Zn15CdS10Te6 [P3m1, trigonal], distant pair / MACE-MPA-0 (machine-learned potential) / defect–defect interaction energy (negative if attractive) -0.029 eV
Rh8PbGe5Si2 [Pm, monoclinic], distant pair / PET-MAD-S 1.6 (machine-learned potential) / defect–defect interaction energy (negative if attractive) -0.156 eV
Pt3Pd3S11Cl [P1], far pair / mBEEF (remark: doubtful: it includes the strain energy of another functional's geometry) / defect–defect interaction energy (negative if attractive) 0.120 eV
SrHf14Si9 [P1, triclinic], distant pair / SevenNet-l3i5 (machine-learned potential) / defect–defect interaction energy (negative if attractive) 0.902 eV
W9Tl2Si16 [C2, monoclinic], middle pair / SCAN+rVV10 (remark: doubtful: it includes the strain energy of another functional's geometry) / defect–defect interaction energy (negative if attractive) -0.463 eV
In2Al9GeAs2Sb10 [Pm, monoclinic], near configuration / PBEsol (remark: doubtful: the cell, or its vacuum, may be too small for this result) / defect–defect interaction energy (negative if attractive) -0.049 eV
In7PdSb8 [Cm], close pair / r2SCAN+rVV10 (remark: doubtful) / defect–defect interaction energy (negative if attractive) -0.054 eV
NaGa5S9 [P1, triclinic], near configuration / LDA (remark: doubtful: it includes the strain energy of another functional's geometry) / defect–defect interaction energy (negative if attractive) 0.488 eV